Simulation summary

## amorphous InGaZnO4 with 6.9 OH per nm², surface Ga atom (bonded to 3 O, and to O of the adsorbate; 1.5 Å below the adsorbate-free surface's top heavy atom) beside the adsorbed product of the step O-SnBr3* + H2O → O-SnBr2(OH)* + HBr (earlier: SnBr4 binds at O-H and loses Br as HBr), coverage 0.86 per nm²
r²SCAN ΔSCF on r²SCAN+rVV10 geometries results
remark: its lab check passed, but had no case like this; one small patch, and a learned potential made the glass; the surface is metastable, as it has a lower form; the product may have lower forms
Ga 2p3/2 binding energy shift relative to the substrate peak: 0.80 eV
Ga 2p3/2 XPS shift due to initial-state effects, measured from the substrate's own peak: 0.42 eV
final-state contribution to the Ga 2p3/2 core-level shift relative to the substrate peak: 0.38 eV

## AlN(10-10) with one NH2 adsorbed at each top-layer Al site and one H at each top-layer N site, Ga atom (bonded to 3 C, and to N of the surface) of intact adsorbed GaMe3, θ = 1.08 nm⁻²
PBEsol ΔSCF on r²SCAN+rVV10 geometries results
remark: not checked against measurements
XPS shift ΔEB of Ga 2p3/2 relative to Ga with 3 C neighbours in trimethylgallium vapour: -2.97 eV

## clean (10-10) surface of GaN, surface Ga atom (bonded to 3 N, and to Cl of the adsorbate; 0.1 Å above the adsorbate-free surface's top heavy atom) beside reacted Cl2 (split into Cl (on N) and Cl (on Ga)), θ = 1.01 nm⁻²
r²SCAN ΔSCF on r²SCAN+rVV10 geometries results
remark: its lab check passed, but had no case like this; other products may be lower
Ga 2p3/2 binding energy shift relative to the substrate peak: 0.74 eV
Ga 2p3/2 XPS shift due to initial-state effects, measured from the substrate's own peak: 0.50 eV
final-state contribution to the Ga 2p3/2 core-level shift relative to the substrate peak: 0.24 eV

## hydroxylated β-Ga2O3(010) surface with 5.8 terminal and 5.8 bridging OH groups per nm², Ga atom (in C4H10GaO3; bonded to 2 C, and to 2 O of the surface) of the adsorbed product of the step O-GaEt2* + O3 → O-GaEt(CH2CH2-OOOH)* (earlier: GaEt3 binds at O-H and loses Et as C2H6), θ = 0.73 nm⁻²
HSE06 ΔSCF on r²SCAN+rVV10 geometries results
remark: not checked against measurements; the product may have lower forms
Ga 2p3/2 core-level shift (CLS) vs. gas-phase TEGa Ga bonded to 3 C: -0.65 eV

## clean (110) surface of In0.5Ga0.5As, surface Ga atom (bonded to 3 As, and to O of the adsorbate; 0.6 Å below the adsorbate-free surface's top heavy atom) beside intact adsorbed HCOOH, θ = 0.69 nm⁻²
HSE06 ΔSCF on r²SCAN+rVV10 geometries results
remark: its lab check passed, but had no case like this; the alloy is an ordered stand-in
Ga 2p3/2 binding energy shift relative to the substrate peak: 0.16 eV

## clean (110) surface of GaAs, surface Ga atom (bonded to 3 As, and to N of the adsorbate; 0.4 Å below the adsorbate-free surface's top heavy atom) beside intact adsorbed NH3, θ = 0.74 nm⁻²
r²SCAN ΔSCF on r²SCAN+rVV10 geometries results
remark: its lab check passed, but had no case like this
Ga 2p3/2 binding energy shift relative to the substrate peak: 0.08 eV
Ga 2p3/2 XPS shift due to initial-state effects, measured from the substrate's own peak: -0.25 eV
final-state contribution to the Ga 2p3/2 core-level shift relative to the substrate peak: 0.33 eV

## clean Si(111)(2×2), adatom–rest-atom model, Ga atom (in C2H6Ga; bonded to 2 C, and to Si of the surface) of reacted GaMe3 (split into C2H6Ga (on Si) and CH3 (on Si)), θ = 0.65 nm⁻²
PBEsol ΔSCF on r²SCAN+rVV10 geometries results
remark: not checked against measurements; the real surface's full reconstruction is left out; other products may be lower
XPS shift ΔEB of Ga 2p3/2 relative to Ga with 3 C neighbours in trimethylgallium vapour: -1.19 eV

## bare Al(111), Ga atom (in C2H6Ga; bonded to 2 C, and to 3 Al of the surface) of the adsorbed product of the step GaMe3 → GaMe2* + Me*, coverage 0.91 per nm²
r²SCAN ΔSCF on r²SCAN+rVV10 geometries results
remark: not checked against measurements; the product may have lower forms
work-function-corrected Ga 2p3/2 core-level shift relative to Ga bonded to 3 C in gaseous GaMe3 (adsorbate-free surface Φ added): -2.82 eV
initial-state part of the Ga 2p3/2 shift (relative to Ga bonded to 3 C in gaseous GaMe3, after adding the adsorbate-free surface's work function): 0.54 eV
final-state (screening) part of the Ga 2p3/2 shift (relative to Ga bonded to 3 C in gaseous GaMe3, after adding the adsorbate-free surface's work function): -3.36 eV

## gaseous gallium trifluoride (GaF3), Ga atom (bonded to 3 F), isolated molecule
all-electron r²SCAN ΔSCF on r²SCAN+rVV10 geometries results
remark: its lab check passed, but lacked some of these elements
XPS shift ΔEB of Ga 2p3/2 relative to Ga with 3 C neighbours in trimethylgallium vapour: 3.94 eV

## β-Si3N4 (10-10) facet functionalized with NH2 at 4.5/nm² and NH at 4.5/nm², Ga atom (bonded to 3 C, and to N of the surface) of intact adsorbed GaMe3, θ = 0.76 nm⁻²
PBEsol ΔSCF on r²SCAN+rVV10 geometries results
remark: not checked against measurements
XPS shift ΔEB of Ga 2p3/2 relative to Ga with 3 C neighbours in trimethylgallium vapour: -2.77 eV

## hydroxylated monoclinic HfO2(-111), with 2.3 terminal OH and 2.3 bridging OH per nm², Ga atom (in GaHO; bonded to O, and to 3 O of the surface) of the adsorbed product of the step O-H* + O-Ga(OH)2* → (O)2Ga(OH)* + H2O (earlier: GaMe3 binds at O-H and loses Me as CH4, then H2O replaces the grafted group's Me with OH, releasing CH4 (twice)), coverage 0.76 per nm²
r²SCAN ΔSCF on r²SCAN+rVV10 geometries results
remark: not checked against measurements; the product may have lower forms
XPS shift ΔEB of Ga 2p3/2 relative to Ga with 3 C neighbours in trimethylgallium vapour: -0.23 eV
initial-state Ga 2p3/2 binding energy shift vs. Ga bonded to 3 C in gas-phase GaMe3: 0.69 eV
gallium 2p3/2 core-level shift, final-state component, relative to Ga bonded to 3 C in gaseous trimethylgallium (TMGa): -0.92 eV